| formula | space group | case | functional | remark | result |
|---|---|---|---|---|---|
| zinc-blende cadmium selenide | F4̄3m, #216 | - | r2SCAN+rVV10 | - | magnetic moment 0.0 μB per atom |
| Cd₄SiAs₄ | P4̄2₁c, #114 | - | r2SCAN+rVV10 | - | magnetic moment 0.0 μB per atom |
| Re₈OsPt | P3̄m1, #164 | - | r2SCAN meta-GGA | - | formation energy -0.1 eV per atom |
| V₂BeC₂ | P6₃/mmc, #194 | - | r2SCAN meta-GGA | - | shear modulus 162 GPa; Young's modulus 398 GPa |
| PdPtF6 | R-3 | - | HSE06 hybrid DFT | - | calculated band gap 3.2 eV |
| La₄Mg | I4/mmm, #139 | - | r2SCAN meta-GGA | - | density 5.37 g/cm³; energy above competing phases -14 meV/atom; cohesive energy 3.55 eV/atom; states at Fermi level 0.90 per eV per atom |
| InSb₂P₃S₁₂ | I4̄, #82 | - | r2SCAN+rVV10 | - | formation energy -0.3 eV per atom |
| Sr₆Mg₂₃Zn | Fm3̄m, #225 | - | r2SCAN meta-GGA | - | density 2.29 g/cm³; energy above competing phases 16 meV/atom; cohesive energy 1.79 eV/atom; states at Fermi level 0.52 per eV per atom |
| Mg₄RhCu₆Si₆ | Im3̄m, #229 | - | DFT (PBEsol) | - | density 5.19 g/cm³; energy above competing phases 84 meV/atom; states at Fermi level 0.46 per eV per atom |
| Ag₂Cr₃Hf₄Si₃O₂₄ | R32, #155 | - | r2SCAN meta-GGA | - | static dielectric constant 10 |
| U₃O₈ (triuranium octoxide) | P6̄2m, #189 | - | r2SCAN meta-GGA | - | largest atomic moment 0.61 μB; magnetisation 0.00 T; size of the spin polarisation at Fermi level 0.00 %; lead of parallel spins over the best other order -4 meV per magnetic atom |
| Na₂S₃ (sodium trisulfide) | C2/c, #15 | gap: HSE06, wavelength: 589, thickness: 500 | r2SCAN+rVV10 with independent particles and HSE06's gap, at long wavelengths | - | long-wave refractive index by independent particles 2.09; long-wave birefringence by independent particles 0.575 |
| Sn₈Si₄TeSe₅S₁₀ | P1, #1 | - | r2SCAN meta-GGA | - | bulk modulus 18 GPa |
| RbIrNbO6 | P2 | - | HSE06 hybrid DFT | - | calculated band gap 1.7 eV |
| SnSi₁₀N₁₄ | P2₁/m, #11 | - | r2SCAN meta-GGA | - | bulk modulus 145 GPa |
| Na2MgZnP2 | P-6m2 | - | r2SCAN meta-GGA | - | magnetic moment 0.0 μB per atom |
| Li₄Ni₃Ti₂O₉ | C2/m, #12 | - | harmonic phonons (r2SCAN, with PBEsol+U's Born charges) | - | lowest optical phonon at Γ (negative if imaginary) by r2SCAN 123 cm⁻¹; highest phonon at Γ without the LO shift by r2SCAN 681 cm⁻¹; lowest phonon among the waves that double the cell (negative if imaginary) by r2SCAN 83 cm⁻¹; most imaginary phonon (negative, or 0 if there is none) by r2SCAN 0 cm⁻¹; top of the phonon spectrum by r2SCAN 754 cm⁻¹; mean phonon frequency by r2SCAN 367 cm⁻¹ |
| CaAl2Si2-type BaMg2As2 | P-3m1 | temperature: 300, bands: hse06, carriers: holes, doping: 19 | strained cells' levels (r2SCAN, without spin-orbit coupling) | - | holes' deformation potential 2.7 eV |
| YInN₂ (112̄0) surface | P3m1, #156 | - | r2SCAN meta-GGA | - | surface energy 1.5 J/m² |
| TaNbN₂ | P6̄m2, #187 | gap: HSE06 | an index that was given by hand | with an index that was given by hand | mask's difference in best focus between two pitches 5.1 nm; thickness for an optical density of 3 at 193 nm 36 nm; contrast of the mask's dense lines 95.7 %; film's refractive index n at 193 nm 2.89; film's extinction coefficient k at 193 nm 2.80 |
| Na₄Cu₂TiSnO₈ | P1̄, #2 | - | r2SCAN+U, with HSE06's ε∞ | - | highest vibration at Γ, with the longitudinal shift 655 cm⁻¹; static birefringence 1.76 |
| UNi2Si2 | I4/mmm | - | r2SCAN meta-GGA | - | magnetic moment 0.0 μB per atom |
| Ni₂AsSe | P6̄m2, #187 | spin-orbit: if heavy | r2SCAN meta-GGA | - | phonon-limited resistivity at 300 K along the best direction in r2SCAN, with any correction for spin-orbit coupling 24.32 μΩ cm; ratio of the highest to the lowest resistivity by direction in r2SCAN, with any correction for spin-orbit coupling 1.07; phonon-limited resistivity at 77 K by Ziman's formula 4.35 μΩ cm; rise of the phonon-limited resistivity with temperature at 300 K in r2SCAN, with any correction for spin-orbit coupling 0.355 % per K; Drude lifetime of the electrons at 300 K in r2SCAN, with any correction for spin-orbit coupling 7.5 fs; plasma energy in r2SCAN, with any correction for spin-orbit coupling 5.13 eV |
| K₅AlO₄ | Pbca, #61 | - | r2SCAN meta-GGA | - | formation energy -1.8 eV per atom |